At the HSE level, cubic Ba2FePtO6 in Fm-3m (+1.6% biaxial strain in the (110) plane, other dimensions held) shows a total magnetic moment per atom of 0.60 μ_B/atom. At the r²SCAN level, tetragonal MoPt3Cu2 in P4/mmm (+1% biaxial strain in the (001) plane) shows a DOS within ~0.2 eV of EF of 0.587 states/eV per atom, a strain energy of 2.322 meV/atom and a mean in-plane stress σ∥ (positive = tensile) of 2.339 GPa. At the rev-vdW-DF2 level, rhombohedral ordered Sb2S0.5Se1.5Te in R3m shows a volume per atom of 28.3 Å3/atom. At the r²SCAN level, rhombohedral Pt2Cu2Al in R-3m shows an elastic modulus C33 of 312.3 GPa, an elastic modulus C44 of 44.93 GPa, an isotropic Poisson ratio (VRH) of 0.346, a longitudinal acoustic velocity (polycrystalline average) of 4.603 km/s, a speed of sound (shear waves, polycrystal) of 2.236 km/s and an elastic Debye temperature θD of 311.9 K. At the GGA-PBEsol level, cubic MnNi15 in Pm-3m shows a computed VBM–CBM gap of 0.00 eV. According to GGA-PBEsol, ZrTi3Co2Si2 in Pm has a DOS within ~0.2 eV of EF of 0.990 states/eV per atom. At the r²SCAN level, monoclinic La3AsS in P21/m shows a D_calc of 5.852 g/cm³, a ⟨dNN⟩ of 2.941 Å, an a-axis length of 8.144 Å, a unit-cell edge length b of 4.188 Å, a unit cell dimension c of 8.769 Å and a conventional unit-cell parameter β of 96.43 °. According to rVV10, triclinic C22H15I2O6P in P1 has a volume per atom of 11.9 Å3/atom.